Simulation summary

- Cu₂CdSnSe₂S₂ (No. 5), hole-type charge carriers: HSE06 + SOC 300 K Seebeck coefficient when doped to 1e+18 carriers per cubic centimeter 518 uV/K, 300 K Seebeck coefficient when doped to 1e+19 carriers per cubic centimeter 326 uV/K, 300 K Seebeck coefficient when doped to 1e+20 carriers per cubic centimeter 164 uV/K, 300 K Seebeck coefficient when doped to 1e+21 carriers per cubic centimeter 58 uV/K
- VO(SeO₃)·H₂O (No. 2): HSE06 hybrid DFT high-frequency dielectric constant 3.38, refractive index 1.84, birefringence 0.170, reflectivity below the band gap 0.087, electronic contribution to the polarizability 10.2 Å³ per formula unit